{"compound": "Li3Mn(PO4)2", "space_group": "C2/c", "method": "r2SCAN+U shifted to the HSE06 gap", "onset of direct absorption at 1 per μm [eV]": 3.79, "calculated onset above band gap [eV]": 0.19, "onset of direct absorption at 10 per μm [eV]": 4.84, "direct absorption at 589 nm [per μm]": 0.00, "efficiency of an ideal solar cell 0.5 μm thick by direct absorption [%]": 0.3}
{"compound": "Li6Sr3Ta2O11", "space_group": "Pmma", "method": "r2SCAN shifted to the HSE06 gap", "onset of direct absorption at 1 per μm [eV]": 6.20, "calculated onset above band gap [eV]": 0.40, "onset of direct absorption at 10 per μm [eV]": 6.48, "direct absorption at 589 nm [per μm]": 0.00, "efficiency of an ideal solar cell 0.5 μm thick by direct absorption [%]": 0.0}
{"compound": "C9H16O3", "space_group": "P21", "method": "r2SCAN+rVV10 shifted to the HSE06 gap", "onset of direct absorption at 1 per μm [eV]": 6.57, "calculated onset above band gap [eV]": 0.10, "onset of direct absorption at 10 per μm [eV]": 7.60, "direct absorption at 589 nm [per μm]": 0.00, "efficiency of an ideal solar cell 0.5 μm thick by direct absorption [%]": 0.0}
{"compound": "Cs2K4Fe2O5", "space_group": "C2/m", "method": "r2SCAN+U shifted to the HSE06 gap", "onset of direct absorption at 1 per μm [eV]": 3.31, "calculated onset above band gap [eV]": 0.39, "onset of direct absorption at 10 per μm [eV]": 3.71, "direct absorption at 589 nm [per μm]": 0.00, "efficiency of an ideal solar cell 0.5 μm thick by direct absorption [%]": 2.0}
{"compound": "C12H20N10O6Zn", "space_group": "P-1", "method": "r2SCAN+rVV10 shifted to the HSE06 gap", "onset of direct absorption at 1 per μm [eV]": 4.65, "calculated onset above band gap [eV]": 0.03, "onset of direct absorption at 10 per μm [eV]": 4.96, "direct absorption at 589 nm [per μm]": 0.00, "efficiency of an ideal solar cell 0.5 μm thick by direct absorption [%]": 0.0}
{"compound": "RaH2Cl4", "space_group": "Fddd", "method": "r2SCAN+rVV10 shifted to the HSE06 gap", "onset of direct absorption at 1 per μm [eV]": 6.93, "calculated onset above band gap [eV]": 0.08, "onset of direct absorption at 10 per μm [eV]": 7.25, "direct absorption at 589 nm [per μm]": 0.00, "efficiency of an ideal solar cell 0.5 μm thick by direct absorption [%]": 0.0}
{"compound": "RaSi(PO4)2", "space_group": "C2/m", "method": "r2SCAN shifted to the HSE06 gap", "onset of direct absorption at 1 per μm [eV]": 8.09, "calculated onset above band gap [eV]": 1.06, "onset of direct absorption at 10 per μm [eV]": 8.94, "direct absorption at 589 nm [per μm]": 0.00, "efficiency of an ideal solar cell 0.5 μm thick by direct absorption [%]": 0.0}
{"compound": "Rb3CeDy2S6", "space_group": "C2/m", "method": "r2SCAN+rVV10 shifted to the HSE06 gap", "remark": "4f levels left out", "onset of direct absorption at 1 per μm [eV]": 3.21, "calculated onset above band gap [eV]": 0.26, "onset of direct absorption at 10 per μm [eV]": 5.43, "direct absorption at 589 nm [per μm]": 0.00, "efficiency of an ideal solar cell 0.5 μm thick by direct absorption [%]": 2.3}